Computed values

Compound, Symmetry, Theory, Mass density [g cm⁻³], Formation energy ΔEcp relative to the most competing phases [meV per atom], Cohesive energy (E_coh) [eV/atom]
InZn₂AgS₄, No. 121, r2SCAN, 4.56, 18, 3.26